First-principles data

1. TiTa2NbC4 (space group P4mm): DFT-r2SCAN density of states within about 0.4 eV of the Fermi level 0.307 states/eV per atom
2. La3RhAl3Ge2 (space group P31m), neutral Al_La, 27-atom cell: DFT-HSE06 density of states within about 0.4 eV of the Fermi level 0.309 states/eV per atom
3. ScAg2Sb (space group P4/mmm), Hf_Sc, 1 in 8: HSEsol density of states within about 0.4 eV of the Fermi level 0.233 states/eV per atom
4. Ta3W5 (space group Im-3m): rev-vdW-DF2 density of states within about 0.4 eV of the Fermi level 0.557 states/eV per atom
5. NpOSe (space group P4/nmm), neutral V_O, 24-atom cell: DFT-r2SCAN density of states within about 0.4 eV of the Fermi level 0.434 states/eV per atom, spin polarisation near the Fermi level 99.30 %, net spin moment of the cell 26 μB, largest spin moment on one atom 2.871 μB
6. NbAuAl (space group P-6m2), Ga_Al, 1 in 12: DFT-PBEsol density of states within about 0.4 eV of the Fermi level 0.627 states/eV per atom
7. Pd2Si (space group P31m), Re substituting for Si (site 2 of 2), 1 in 9: rMGGAC density of states within about 0.4 eV of the Fermi level 0.316 states/eV per atom
8. Ti8Si2C3N3 (space group P-3m1), Sn_Si, 25% Sn: DFT-r2SCAN density of states within about 0.4 eV of the Fermi level 0.324 states/eV per atom
9. Y3Zr3TaN8 (space group R-3m), Pb_Zr, 1 in 12: HISS density of states within about 0.4 eV of the Fermi level 0.145 states/eV per atom
10. Pd12AuIn3 (space group P4/mmm): r2SCAN+SOC density of states within about 0.4 eV of the Fermi level 0.749 states/eV per atom
11. V4SbSe8 (space group I-4m2), neutral H_i, 26-atom cell: DFT-r2SCAN density of states within about 0.4 eV of the Fermi level 0.338 states/eV per atom, spin polarisation near the Fermi level -34.31 %, net spin moment of the cell 6.88 μB, largest spin moment on one atom 1.494 μB
12. Ta5W4Co (space group P4/mmm): vdW-DF2 density of states within about 0.4 eV of the Fermi level 0.748 states/eV per atom
13. NiAg8 (space group I4/mmm): WC density of states within about 0.4 eV of the Fermi level 0.442 states/eV per atom
14. Hf3TiSe4Te4 (space group P3m1): OFR2 density of states within about 0.4 eV of the Fermi level 0.328 states/eV per atom
15. TiTaSb (space group I4/mmm): DFT-HSE06 density of states within about 0.4 eV of the Fermi level 0.453 states/eV per atom
16. TaMo4Se10 (space group P1), W_Mo (site 3 of 4), 1 in 8: r2SCAN+D3(BJ) density of states within about 0.4 eV of the Fermi level 0.345 states/eV per atom